Computed values

Task: estimate the HSE result for a near-interfacial Si DB (three back bonds to C) with added F in model 3 of a stack of SiO₂ on {0001}-oriented 4H-SiC (at a depth of 0.7 Å in 4H-SiC, measured from interface 1 between its Si face (0001) and SiO₂) (remark: one site in one model; shallow levels aren't counted; a lower structure may be missing).
Answer: charge state stable throughout the bandgap of 4H-SiC 0.00 e